First-principles data

* Na3Ce2NpSe6 (C2/m): r2SCAN+rVV10 mean electron effective mass 1.00 electron masses
* TaPd₂Pt₈ (No. 12): DFT-r2SCAN bulk modulus 250 GPa
* YRhSb (No. 62): DFT-r2SCAN volume 21.2 Å³ per atom
* Mn₃Rh₄Ge (No. 139): DFT-r2SCAN formation energy -0.54 eV per atom